compound, space group, method, result
C4H16In2N2S7Sb2, C2/c, r2SCAN+rVV10, bandgap pressure coefficient α_P -77.0 meV/GPa; calculated ∂E_g/∂(ln V) 1.21 eV; calculated volume deformation potential of the minimum direct band gap 1.13 eV; incompressibility K 15.7 GPa
Ba2BiS5Sc, Cmc2_1, r2SCAN+rVV10, bandgap pressure coefficient α_P -107 meV/GPa; calculated ∂E_g/∂(ln V) 4.59 eV; calculated volume deformation potential of the minimum direct band gap 4.48 eV; incompressibility K 42.7 GPa
Al3Ge2O14SbSr3, P321, r2SCAN, bandgap pressure coefficient α_P 48.3 meV/GPa; calculated ∂E_g/∂(ln V) -5.24 eV; calculated volume deformation potential of the minimum direct band gap -5.25 eV; incompressibility K 108 GPa
N2O3Ti3, Cm, r2SCAN, bandgap pressure coefficient α_P 2.6 meV/GPa; calculated ∂E_g/∂(ln V) -0.50 eV; calculated volume deformation potential of the minimum direct band gap -0.80 eV; incompressibility K 195 GPa
GaO9V3, C2/c, r2SCAN, bandgap pressure coefficient α_P -4.5 meV/GPa; calculated ∂E_g/∂(ln V) 0.19 eV; calculated volume deformation potential of the minimum direct band gap -0.13 eV; incompressibility K 42.6 GPa
Ag3Bi3GeS8, R-3m, r2SCAN, bandgap pressure coefficient α_P -74.3 meV/GPa; calculated ∂E_g/∂(ln V) 4.47 eV; calculated volume deformation potential of the minimum direct band gap 2.92 eV; incompressibility K 60.2 GPa
La4N2S3, C2/c, r2SCAN, bandgap pressure coefficient α_P -20.2 meV/GPa; calculated ∂E_g/∂(ln V) 1.37 eV; calculated volume deformation potential of the minimum direct band gap 1.29 eV; incompressibility K 67.9 GPa
Ca2MnS3, Pnma, r2SCAN, bandgap pressure coefficient α_P -53.2 meV/GPa; calculated ∂E_g/∂(ln V) 2.93 eV; calculated volume deformation potential of the minimum direct band gap 2.85 eV; d ln M/d ln V 0.14; incompressibility K 55.1 GPa
Na2Mo3Te3O16, C2, r2SCAN, bandgap pressure coefficient α_P -92.9 meV/GPa; calculated ∂E_g/∂(ln V) 3.25 eV; calculated volume deformation potential of the minimum direct band gap 2.76 eV; incompressibility K 34.9 GPa
CaGa2O4, Pbcm, r2SCAN, bandgap pressure coefficient α_P 24.5 meV/GPa; calculated ∂E_g/∂(ln V) -1.69 eV; calculated volume deformation potential of the minimum direct band gap -1.69 eV; incompressibility K 69.2 GPa
CoF6InLi, P4_2nm, r2SCAN+U, bandgap pressure coefficient α_P 7.2 meV/GPa; calculated ∂E_g/∂(ln V) -0.56 eV; calculated volume deformation potential of the minimum direct band gap -0.56 eV; d ln M/d ln V -0.01; incompressibility K 76.7 GPa
BaTiIrO6, P312, r2SCAN, bandgap pressure coefficient α_P -1.9 meV/GPa; calculated ∂E_g/∂(ln V) 0.17 eV; calculated volume deformation potential of the minimum direct band gap 0.05 eV; d ln M/d ln V 0.03; incompressibility K 92.7 GPa
MgGa2SnO6, R3, r2SCAN, bandgap pressure coefficient α_P 43.4 meV/GPa; calculated ∂E_g/∂(ln V) -8.32 eV; calculated volume deformation potential of the minimum direct band gap -8.65 eV; incompressibility K 192 GPa
FLaO4Ru, C2/m, r2SCAN, bandgap pressure coefficient α_P 11.6 meV/GPa; calculated ∂E_g/∂(ln V) -0.56 eV; calculated volume deformation potential of the minimum direct band gap -0.53 eV; d ln M/d ln V -0.01; incompressibility K 48.0 GPa
Fe3Li2O14P4, P2_1/c, r2SCAN+U, bandgap pressure coefficient α_P -29.4 meV/GPa; calculated ∂E_g/∂(ln V) 2.37 eV; calculated volume deformation potential of the minimum direct band gap 2.34 eV; d ln M/d ln V 0.00; incompressibility K 80.5 GPa
triclinic Gd2O7Si2, -, r2SCAN, bandgap pressure coefficient α_P 28.9 meV/GPa; calculated ∂E_g/∂(ln V) -3.89 eV; calculated volume deformation potential of the minimum direct band gap -4.12 eV; d ln M/d ln V 0.01; incompressibility K 135 GPa